First-principles data

With r2SCAN+rVV10, we obtain for an orthorhombic (Pca2_1) Hf$_{0.5}$Zr$_{0.5}$O$_2$(001) ferroelectric capacitor with Ta-terminated TaN(111) electrodes at zero bias (8 cation planes thick, ordered alloy, rock-salt TaN strained to fit the film, abrupt single-domain model, polarization counted from cubic fluorite, with 1/2 O removed and 1/2 N added for each outermost cation at its top interface, polarized away from the top interface, at the interface that the polarization points away from) (remark: not checked against measurements; an electrode reconstructed) a greatest height of the film's O beyond its outermost cations of 1.68 Å. With r2SCAN+rVV10, we obtain for a ferroelectric Pca2_1 HfO$_2$(001) film sandwiched between W(110) electrodes under short-circuit conditions (8 cation planes thick, bcc W strained to fit the film, abrupt single-domain model, polarization counted from cubic fluorite, with 1/2 H added for each outermost cation at its top interface, polarized toward the top interface, at the interface that the polarization points toward) (remark: not checked against measurements) a greatest height of the film's O beyond its outermost cations of 0.87 Å. Calculations on a ferroelectric Pca2_1 ZrO$_2$(001) film sandwiched between W(110) electrodes under short-circuit conditions (8 cation planes thick, bcc W strained to fit the film, abrupt single-domain model, polarization counted from cubic fluorite, with 1/2 N added for each outermost cation at its top interface, polarized away from the top interface, at the interface that the polarization points away from) with r2SCAN+rVV10 (remark: not checked against measurements) yield a greatest height of the film's O beyond its outermost cations of 1.63 Å.